First-principles data

| Formula | Case | Method | Remark | Result |
|---|---|---|---|---|
| free-standing (101) slab of polar orthorhombic (Pca21) HfO2 with 8 cation layers | polar axis along c, 3 NH3 adsorbed on each surface per 36 Å² cell | LDA on r2SCAN+rVV10 geometries | not checked against measurements; it may have no barrier to the lower form; some molecules are loosely bound and turn easily; sensitive to the arrangement of H; only metastable | E_vac(P+ face) − E_vac(P− face) -2.29 eV |
| free-standing (101) slab of polar orthorhombic (Pca21) Hf0.5Zr0.5O2 with 8 cation layers | P along c, Hf and Zr ordered on alternate planes, F substituted for 1 O per 37 Å² on each face, 2 F per O removed | r2SCAN+rVV10 | not checked against measurements; it may have no barrier to the lower form; only metastable | E_vac(P+ face) − E_vac(P− face) -1.85 eV; ionization energy shift with respect to the bare film (referenced to the bulk band edge, average of both faces) 1.77 eV |
| (0001) slab in vacuum with 2 cation layers cleaved from bulk wurtzite GaN (space group P6_3mc) | 2×2 surface unit cell (35 Å²) with 3 each of OH⁻ and H⁺ adsorbed on the positive and negative sides, respectively | HSE06 on r2SCAN+rVV10 geometries | not checked against measurements; sensitive to the arrangement of H | E_vac(P+ face) − E_vac(P− face) 2.43 eV |
| free-standing (101) slab of polar orthorhombic (Pca21) ZrO2 with 6 cation layers | c-axis polarization, per 37 Å² cell: 1 extra OH⁻ on the positive side, 1 extra H⁺ on the negative side | LDA on r2SCAN+rVV10 geometries | not checked against measurements; sensitive to the arrangement of H | E_vac(P+ face) − E_vac(P− face) -0.05 eV |
| (0001) slab in vacuum with 6 cation layers cleaved from bulk wurtzite AlN (space group P6_3mc) | (2×2) surface cell of 33 Å², F⁻ added to the positive face and H⁺ to the negative face, 3 of each | LDA on r2SCAN+rVV10 geometries | not checked against measurements; sensitive to the arrangement of H | E_vac(P+ face) − E_vac(P− face) 5.31 eV |